DFT results

A sheet of In4Se3S in Pm (1 layer) was studied in PBE+D3(BJ), where its electron effective mass equals 0.20 electron masses.